ordered In$_{0.5}$Ga$_{0.5}$Sb (space group I-42d) by DFT-HSE06 -> calculated band gap 0.47 eV [observed: In0.5Ga0.5Sb (alloy, F-43m): band gap = 0.34 eV]
TeF$_4$ (space group P2$_1$2$_1$2$_1$) by DD-r²SCANH with spin-orbit coupling -> calculated band gap 7.82 eV